[DFT (r2SCAN)] TiAl (titanium monoaluminide) in P4/mmm, L1₀, constrained uniaxial strain normal to (110), lateral strains zero (remark: past the first instability in r2SCAN): distance between the Ti-Ti neighbours that the load stretches most (at 30% tensile strain) = 3.654 Å, distance between the Ti-Ti neighbours that the load stretches most (at 33% tensile strain) = 3.739 Å, distance between the Ti-Ti neighbours that the load stretches most (at 36% tensile strain) = 3.823 Å, distance between the Ti-Ti neighbours that the load stretches most (at 39% tensile strain) = 3.907 Å